First-principles data

amorphous InGaZnO$_{4}$, In atom (with a share of the trapped electrons; neighbours O at 2.06, 2.22, 2.28 and 2.31 Å; nearest metal Ga at 2.62 Å; 1.58 Å from the defect) at an O vacancy (charge 0; the missing O was bonded to 2 In and 2 Ga; nearest metals In at 1.6 Å, Ga at 2.0 Å, Ga at 2.4 Å, In at 2.6 Å and Zn at 2.9 Å)
functional: LAK ΔSCF on r²SCAN geometries
remark: not checked against measurements; a learned potential made the glass
core-level In 3d binding-energy shift (relative to its element's mean in the defect-free film): -0.26 eV

amorphous In2O3, In atom (neighbours O at 2.07, 2.10, 2.18, 2.20, 2.35 and 2.49 Å; nearest metal In at 2.94 Å; 3.03 Å from the defect) at interstitial H (charge +1; as a hydroxyl; nearest metals In at 2.6 Å, In at 2.6 Å, In at 2.9 Å, In at 3.0 Å and In at 3.2 Å)
functional: r²SCAN ΔSCF
remark: not checked against measurements; a learned potential made the glass; without the cell's charged background, about 0.2 eV higher per unit of positive charge
core-level In 3d binding-energy shift (relative to its element's mean in the defect-free film): 0.35 eV

amorphous In-Ga-Zn-O (In:Ga:Zn = 5:1:6), In atom (neighbours O at 2.13, 2.18, 2.19, 2.21 and 2.34 Å; H at 2.01 Å; nearest metal Zn at 3.12 Å; 2.01 Å from the defect) at an O vacancy holding two H (charge 0; as two H on metals; the missing O was bonded to 3 In; nearest metals In at 2.0 Å, In at 2.4 Å, In at 2.5 Å, In at 2.6 Å and In at 3.1 Å)
functional: HSE06 ΔSCF on r²SCAN geometries
remark: not checked against measurements; a learned potential made the glass; includes a lasting rearrangement of the glass
core-level In 3d binding-energy shift (relative to its element's mean in the defect-free film): -0.19 eV